Simulation summary

Formula & System & Theory & Remark & Result \\
\hline
O vacancy–NH complex near the amorphous SiO2/amorphous InGaZnO4 interface (model 2) & 0.4 angstroms inside the SiO2 (amorphous) from interface 1 & HISS & one site in one model; includes a wider rearrangement of the stack; not checked against measurements & EB vs. free NH radical, positive if bound, constant charge 0 5.01 eV; BE w.r.t. free NH radical (EF at amorphous InGaZnO4 VB maximum, positive = bound) 0.79 eV; binding energy relative to an isolated NH radical (positive if bound) with the Fermi level at midgap of amorphous InGaZnO4 4.34 eV; NH binding energy Eb (vs. free radical, EF at the a-InGaZnO4 CBM, positive = bound) 5.01 eV \\
an O vacancy with added NH near the interface of amorphous HfO2 on amorphous In2O3 & 1.3 Å into the amorphous In2O3 from interface 1 & r2SCAN & one site in one model; a nearby site is lower; a lower state of another sort isn't counted; a lower structure may be missing; not checked against measurements & NH binding energy Eb (vs. free radical, EF at the a-In2O3 CBM, positive = bound) 1.72 eV \\